Simulation summary

| Crystal | Symmetry | System | Functional | Remark | Surface energy per unit area [J/m²] |
|---|---|---|---|---|---|
| CoNiCu₃(112̄0) surface | R3m | 5.0 Å thick film | r2SCAN+rVV10 | doubtful: it includes the strain energy of another functional's geometry | 2.42 |
| Pu₂Pt₂In(100) surface | P4/mbm | 7.6 Å thick film | DFT (PBEsol) | not the ground state | 1.50 |
| FrAuSe(100) surface | Cmcm | 3.6 Å thick film | sX-LDA | doubtful: it includes the strain energy of another functional's geometry | 0.21 |
| CaAuZn₃(100) surface | I4mm | 4.1 Å thick film | HSE06 hybrid DFT | doubtful: it includes the strain energy of another functional's geometry | 0.87 |
| Au₆Ag₅Ge(001) surface | Immm | 18.3 Å thick film | PET-OMat-S (machine-learned potential) | - | 0.86 |
| VPd₃Cu₂(101) surface | P4/mmm | 13.2 Å thick film | PET-MAD-S 1.6 (machine-learned potential) | - | 1.94 |
| ScBiO₃(100) surface | Pnma | 8.8 Å thick film | DFT-LDA | doubtful: it includes the strain energy of another functional's geometry | 1.25 |
| HgPb₂Br₄(110) surface | C2/m | 4.2 Å thick film | HSEsol | doubtful: it includes the strain energy of another functional's geometry | 0.11 |
| Co2NiAl3 | P3m1 | (11-20) surface, 6.7 Å film | HISS | doubtful: it includes the strain energy of another functional's geometry | 1.39 |
| V₂Mn₃CoSi₂(112̄0) surface | R3m | 3.9 Å thick film | PET-OMat-S (machine-learned potential) | - | 2.38 |
| trinickel phosphide(001) surface | Cmcm | 9.9 Å thick film | DFT (PBEsol) | - | 2.26 |
| KMnF4 | P21/c | (010) surface, 3.8 Å film | PBEsol+U | doubtful: it includes the strain energy of another functional's geometry | 0.38 |
| Ni₅GeAs₂(001) surface | Immm | 5.6 Å thick film | DFT-LDA | doubtful: it includes the strain energy of another functional's geometry | 1.61 |
| TaGe2 | P6222 | (11-20) surface, 9.1 Å film | DFT (PBEsol) | - | 1.69 |
| PtAl₄Ge(101) surface | P4/mmm | 13.8 Å thick film | HISS+SOC | doubtful: it includes the strain energy of another functional's geometry | 0.99 |
| Nb₂Pt(101) surface | I4/mcm | 8.0 Å thick film | HISS | doubtful: it includes the strain energy of another functional's geometry | 2.72 |
| ZrFe₆Ge₆(101̄1) surface | P6/mmm | 7.6 Å thick film | PET-OMat-S (machine-learned potential) | not the ground state | 1.34 |
| In6Al7 | R-3m | (10-11) surface, 14.3 Å film | r2SCAN meta-GGA | - | 0.62 |
| RbCa₂Cl₅(100) surface | Immm | 10.5 Å thick film | BLYP+D3(BJ) | doubtful: it includes the strain energy of another functional's geometry | 0.58 |
| ZrPd2Cu | Pmmn | (001) surface, 9.7 Å film | MACE-MPA-0 (machine-learned potential) | - | 1.69 |
| CoGa₂(100) surface | I4/mmm | 7.9 Å thick film | r2SCAN+rVV10 | - | 1.67 |
| CoNi₂(0001) surface | P3̄m1 | 18.0 Å thick film | EAM (force field) | - | 1.80 |
| Sc₂Pt₂In(101) surface | P4/mbm | 12.1 Å thick film | BEEF-vdW | doubtful: it includes the strain energy of another functional's geometry | 1.33 |
| NbNiAs(001) surface | Pnma | 3.6 Å thick film | r2SCAN+rVV10 | - | 1.98 |